{"formula": "pyrochlore Lu2Ti2O7", "case": "+1% biaxial strain parallel to (001), zero out-of-plane strain", "xc": "HSE06", "calculated smallest direct gap [eV]": 4.284}
{"formula": "In2AlGaP2Sb2", "sg": "Cm", "case": "-2.4% biaxial strain parallel to (010), zero out-of-plane strain", "xc": "TPSSh", "calculated smallest direct gap [eV]": 1.321}
{"formula": "CaO2", "sg": "Pna2_1", "case": "-3% biaxial strain parallel to (001), zero out-of-plane strain", "xc": "DSH", "calculated smallest direct gap [eV]": 8.373}
{"formula": "K3NaSe2", "sg": "P-4m2", "xc": "HSEsol", "calculated smallest direct gap [eV]": 2.898}